First-principles data

βII-Li2ZnSiO4 was studied in r²SCAN, where its Frohlich constant for electrons equals 1.68, its polaronic binding energy of a conduction electron equals 142 meV, its electron-polaron mass m_pol equals 0.63 m_0 and its mean LO phonon frequency ω_LO equals 83 meV.
Within r²SCAN, Ba3(BO3)(PO4) [P63mc] is found to have a Frohlich constant for electrons of 4.03, a polaronic binding energy of a conduction electron of 175 meV, an electron-polaron mass m_pol of 1.8 m_0, a Frohlich coupling strength for holes of 8.28 and a mean LO phonon frequency ω_LO of 41 meV.
Within r²SCAN, orthorhombic CaLu2O4 [Pnma, #62] is found to have a Frohlich constant for electrons of 3.25, a polaronic binding energy of a conduction electron of 186 meV, an electron-polaron mass m_pol of 1.6 m_0, a Frohlich coupling strength for holes of 5.77 and a mean LO phonon frequency ω_LO of 55 meV.
Within r2SCAN+rVV10 and r2SCAN, orthorhombic BaCu2SnSe4 [Ama2, #40] is found to have a Frohlich constant for electrons of 0.392, a polaronic binding energy of a conduction electron of 7.9 meV, an electron-polaron mass m_pol of 0.19 m_0 and a mean LO phonon frequency ω_LO of 20 meV.